Be8HgCd7Ge16P32 (space group I-4); r2SCANh; net magnetic moment: 0.00 μB per atom
Ca2Mn3O8 (space group R-3m); DFT-r2SCAN; elongation of the equilibrium shape: 1; flatness of the equilibrium shape: 1.09; mean surface energy of the equilibrium shape: 1.244 J/m²; formation energy of a 5 nm particle: -2.369 eV per atom; sphericity of the equilibrium shape: 0.95
Nd4RuAl (space group F-43m); r2SCAN+rVV10 (remark: 4f moments left out); net magnetic moment: 0.00 μB per atom
Mg2NbN3(101) surface (space group C2/c); DFT-r2SCAN; surface energy: 1.18 J/m²